First-principles data

1. TaNbSi3C5 (P3m1): r2SCAN V/N 11.9 A^3/atom
2. Au1 Rh1 (I4_1/amd): PBEsol V/N 15.5 A^3/atom
3. Pt1 Se1 Te1 (P3m1): optB88-vdW V/N 24.2 A^3/atom
4. Cr2 Mo1 Se4 Te2 (P3m1), pressure: 4.5 GPa: LDA (remark: not the ground state; doubtful) V/N 19.2 A^3/atom
5. LuMg2La (Fm-3m): SOGGA V/N 27.2 A^3/atom
6. ordered MoSe1.5Te0.5 (P-6m2): r²SCAN+D3(BJ) V/N 21.6 A^3/atom
7. ordered Sr0.5Ca0.5As2 (C2/m): HSE06 V/N 24.8 A^3/atom
8. Ir1 Ni3 (C2/m): vdW-DF-C09 V/N 11.4 A^3/atom
9. Cu2 Nb1 (P6/mmm): HSE06 V/N 13.6 A^3/atom
10. In1 K2 (P6/mmm): PBEsol V/N 39.0 A^3/atom
11. Ti2RuSi2 (P4/mbm), -0.8% uniaxial strain along [100]: PET-OMAD-S (machine-learned potential) V/N 14.2 A^3/atom
12. Al1 Hg7 (Fm-3m): PET-OMat-S (machine-learned potential) V/N 26.1 A^3/atom